- Al_Si at the SiO2/4H-SiC(0001) interface, 1.74 × 10¹⁴ atoms per square centimeter: HSE06 hybrid DFT (remark: energies inside the insulator are largely the cost of charging the slab; an idealized interface; this method failed its lab check) ΔE(X_Si, 4H-SiC bulk) vs. main interface site 0.49 eV, E(Si site, 1st atomic layer of 4H-SiC) − E(main interface site) 0.00 eV
- crystalline Ta/a-HfO2, with 7 O/nm² at the interface: r2SCAN meta-GGA (remark: a learned potential made the glass; this method failed its lab check) effective work function 3.857 eV
- Fm-3m ZrO2(111) on R-3m RbLuS2(0001): r2SCAN+rVV10 with HSE06 band edges ΔE_v (ZrO2 relative to RbLuS2) -4.43 eV, ΔE_c (ZrO2 relative to RbLuS2) -2.67 eV
- WC(10-10) [P-6m2]/InSb(100) [F-43m]: r2SCAN+rVV10 minimum interfacial distance 2.23 angstrom, interface dipole (ID) 1.29 eV